additional F atom in a-Ti35Al15N50, mean over cells, no tunneling
functional: RPBE + harmonic transition-state theory on rescaled r2SCAN geometries and vibrations
remark: not checked against measurements; the glass itself settled at a saddle, which makes this unsure; a most stable site has a host atom moved to another place, and a lower one may have been missed; for H in metallic glasses such barriers are mostly above the measured ones; a learned potential made the glass; may be off by several orders of magnitude
log10 of the diffusion coefficient in m²/s at 25 °C: -50.4
log10 of the diffusion coefficient in m²/s at 100 °C: -41.6
log10 of the diffusion coefficient in m²/s at 400 °C: -26.0